PBEsol predicts that Al7PSb6 (I-4m2) (+1% uniaxial strain along [100]) has an energy relative to the unstrained structure of 0.679 meV atom⁻¹ and an applied uniaxial stress (σ > 0 for tension) of 0.793 GPa.
PET-OMat-S (machine-learned potential) predicts that UNi₂Ge₂ (I4/mmm) (+3% biaxial strain parallel to (100), zero out-of-plane strain) has an energy relative to the unstrained structure of 23.31 meV atom⁻¹ and a ⟨σ∥⟩ (tension positive) of 7.245 GPa.